First-principles data

tetragonal BaMg6In2 (No. 123) by HSE06 → lowest optical phonon at the zone centre (negative if imaginary) 63.11 cm⁻¹
RhCo4 (R-3m) by PET-OMat-S (machine-learned potential) → lowest optical phonon at the zone centre (negative if imaginary) 81.43 cm⁻¹
tetragonal MgCd2Be2Te5 (No. 119) by r2SCAN → lowest optical phonon at the zone centre (negative if imaginary) 31.44 cm⁻¹
tetragonal Rb2Sc2F4Br3Cl (No. 107), under biaxial strain of -4.5% in the (001) plane by PBEsol → lowest optical phonon at the zone centre (negative if imaginary) -124.3 cm⁻¹, mean electronic relative permittivity 3.079, long-wavelength refractive index (mean over directions) 1.755, birefringence (extraordinary less ordinary index) 0.184
LaInSi2 (P-3m1) by HSE06 → lowest optical phonon at the zone centre (negative if imaginary) 61.02 cm⁻¹
rhombohedral Bi2Te3 (R-3m), +3% uniaxial strain along [11-20], other dimensions held by rev-vdW-DF2 → lowest optical phonon at the zone centre (negative if imaginary) 37.59 cm⁻¹
tetragonal ZrNbP (No. 139) by HSE06 → lowest optical phonon at the zone centre (negative if imaginary) 138.0 cm⁻¹
CaIrPtO6 (P312) by r2SCAN → lowest optical phonon at the zone centre (negative if imaginary) 154.4 cm⁻¹
Ga2SbBi (I-42d) by r2SCAN → lowest optical phonon at the zone centre (negative if imaginary) 44.13 cm⁻¹
monoclinic ordered TiTa0.5Nb0.5Cu4 (No. 12), under biaxial strain of +1% in the (010) plane by r2SCAN → lowest optical phonon at the zone centre (negative if imaginary) 81.10 cm⁻¹
TiSn3S7Se (R3m) by PET-OMat-S (machine-learned potential) → lowest optical phonon at the zone centre (negative if imaginary) 31.23 cm⁻¹
CdI2-type SiS2 (P-3m1), -1.5% biaxial strain in the (0001) plane by MACE-MPA-0+D3(BJ) (machine-learned potential) → lowest optical phonon at the zone centre (negative if imaginary) 235.4 cm⁻¹
rhombohedral ordered In0.2Ga0.8P0.6As0.4 (No. 160), at a pressure of 1.5 GPa by r2SCAN → lowest optical phonon at the zone centre (negative if imaginary) 44.45 cm⁻¹
rhombohedral GaAl2B2N5 (No. 160) by PBEsol → lowest optical phonon at the zone centre (negative if imaginary) 113.0 cm⁻¹, mean electronic relative permittivity 5.057, long-wavelength refractive index (mean over directions) 2.249, birefringence (extraordinary less ordinary index) -0.017
cubic NbNi2 (No. 227) by vdW-DF → lowest optical phonon at the zone centre (negative if imaginary) 38.70 cm⁻¹
tetragonal In3AuSb4 (No. 121) by vdW-DF → lowest optical phonon at the zone centre (negative if imaginary) 32.23 cm⁻¹
tetragonal LuP2O4Cl (No. 123) by MACE-MPA-0 (machine-learned potential) → lowest optical phonon at the zone centre (negative if imaginary) -445.3 cm⁻¹
tetragonal LiBiOSe (No. 129), (001)-plane biaxial strain: -2.25%, cell clamped out of plane by r2SCAN → lowest optical phonon at the zone centre (negative if imaginary) 56.69 cm⁻¹, mean electronic relative permittivity 7.660, long-wavelength refractive index (mean over directions) 2.768, birefringence (extraordinary less ordinary index) -0.276
rhombohedral InGa3BSb5 (No. 160) by MACE-MPA-0 (machine-learned potential) → lowest optical phonon at the zone centre (negative if imaginary) 28.99 cm⁻¹
orthorhombic TaNb2Mn (No. 71) by MACE-MPA-0 (machine-learned potential) → lowest optical phonon at the zone centre (negative if imaginary) 124.5 cm⁻¹
Ti6Ga2C (P-62m) by HSE06 → lowest optical phonon at the zone centre (negative if imaginary) 124.3 cm⁻¹
tetragonal CaFe2Si2N (No. 139) by HSE06 → lowest optical phonon at the zone centre (negative if imaginary) 134.4 cm⁻¹
monoclinic Sr2YBiO6 (No. 12) by PBEsol → lowest optical phonon at the zone centre (negative if imaginary) 58.61 cm⁻¹, mean electronic relative permittivity 4.611, long-wavelength refractive index (mean over directions) 2.147
cubic ZrAuZn2 (No. 225) by PBEsol → lowest optical phonon at the zone centre (negative if imaginary) 99.86 cm⁻¹, electrons' mean free path at 300 K 3.540 nm